BaFeF4 (space group Cmc21) | r2SCAN meta-GGA | highest vibration at Γ, without the longitudinal shift: 488 cm⁻¹ | share of the strongest infrared line in the strength of all: 21 % | strength of the strongest infrared line: 296 km/mol per formula unit | strength per volume of all the infrared lines: 15.59 km/mol per Å³ | frequency of the strongest infrared line: 209 cm⁻¹
Sn₂Te₃ (space group Pnma), temperature: 300 | HSE06+D3 | share of the heat-carrying phonons' scattering that is by four-phonon collisions at 300 K by the Boltzmann equation in HSE06: 16.3 % | free path beyond which half of the heat is carried at 300 K by the Boltzmann equation in HSE06: 10.5 nm
HfZrS6 (space group Pm) | r2SCAN+D4 | density: 4.59 g/cm³ | energy above competing phases: 0 meV/atom
ZrGe₂O₆ (space group P4₂/mnm), temperature: 900, bands: hse06, carriers: holes, doping: 19 | strained cells' stresses (r2SCAN+rVV10) | longitudinal modulus, as AMSET was given it: 400 GPa
Sc₃Se₂S₂ (space group C2/m), (201) slab | r2SCAN meta-GGA | work function: 4.06 eV
Ti₈Al₄C₃O (space group P6₃/mmc), temperature: 300, grain: 20 | Boltzmann equation in r2SCAN | mean width of the phonons, as a share of their frequency, at 300 K by the Boltzmann equation in r2SCAN: 0.44 %
Cs2Bi2O5 (space group P1) | HSE06 hybrid DFT | energy of formation: -1.15 eV per atom
Ga4Se3 (space group Pnnm) | AMSET without the carriers' screening of phonons (r2SCAN's bands fitted to HSE06's, with spin-orbit coupling) | share of polar phonons in the pure crystal's scattering of holes at 600 K: 92 % | ratio of the best axis's peak power factor with holes at 600 K by AMSET to the worst axis's at that doping: 12.6 | peak power factor with holes at 600 K by AMSET along the best axis: 7.3 μW/(cm K²) | conductivity with 10¹⁹ holes per cm³ at 600 K by AMSET: 32 S/cm | mobility with 10¹⁹ holes per cm³ at 600 K by AMSET: 20 cm²/(V s)